{"formula": "monoclinic Mo4Se5Te3", "sg": "Pm", "case": "-1.5% biaxial strain parallel to (001)", "xc": "LDA", "calculated band gap [eV]": 0.59}
{"formula": "tetragonal Cu6TaNbTe8", "sg": "P-42m", "case": "-1.6% biaxial strain parallel to (110)", "xc": "PBEsol", "lattice strain perpendicular to the (110) planes [%]": 1.035}